First-principles data

At the CCSD(T)//ωB97X-D3(BJ) level, the gas-phase dissociation SiCpF2 → SiF2 + Cp (remark: not checked against measurements) shows a dissociation energy at 0 K of 1.02 eV.

According to CCSD(T)//ωB97X-D3(BJ), the gas-phase dissociation C3H8 → nPr + H (parent molecule: propane) (remark: not checked against measurements) has a dissociation energy at 0 K of 4.29 eV.

According to r2SCAN-D4//ωB97X-D3(BJ), the gas-phase bond fission of Ti(O)H yielding TiO + H (remark: not checked against measurements) has a dissociation energy at 0 K of 2.38 eV.

At the PBE0-D3(BJ)//ωB97X-D3(BJ) level, the gas-phase bond fission of HfBr₃ yielding HfBr₂ + Br (remark: not checked against measurements) shows a dissociation energy at 0 K of 4.56 eV.

According to ωB97M-V//ωB97X-D3(BJ), the unimolecular gas-phase decomposition of Ni(PF₃) to Ni + PF₃ (remark: not checked against measurements; unsure, as CCSD(T) disagrees; the double hybrid and the other functionals disagree) has a dissociation energy at 0 K of 1.14 eV.

According to ωB97M-V//ωB97X-D3(BJ), the gas-phase dissociation InH2(AsH3) → InH(AsH3) + H (remark: not checked against measurements) has a dissociation energy at 0 K of 1.55 eV.

At the CCSD(T)//ωB97X-D3(BJ) level, the gas-phase dissociation MeSO3H → SO2(OH) + CH3 (parent molecule: methanesulfonic acid) (remark: not checked against measurements) shows a dissociation energy at 0 K of 3.32 eV.

At the PBE0-D3(BJ)//ωB97X-D3(BJ) level, the gas-phase dissociation Ga(O)Me → GaO + CH3 (remark: not checked against measurements) shows a dissociation energy at 0 K of 2.83 eV.